First-principles data

Cu (space group Fm-3m), solute Pb on the (111) surface, unreconstructed, with the A step (close-packed, with a square microfacet), on the vicinal (557) surface with terraces 12.4 Å wide, one Pb per 7.6 Å of step, with Pb in place of a top-layer Cu atom in the terrace's middle / DFT-PBEsol / height relative to the unrelaxed terrace: 0.83 angstrom / minimum Pb-Cu distance: 2.70 angstrom
amorphous ternary oxide containing gallium and zinc in a mole ratio of 1 to 5, O atom (bonded to 4 Zn at 1.95 to 1.99 Å), defect-free, quenched sample 4 / DFT-r2SCAN (remark: such values missed their lab check; a learned potential made the glass) / ¹⁷O quadrupole coupling C_Q (eQV_zz/h): 1.22 MHz / electric field gradient asymmetry parameter: 0.83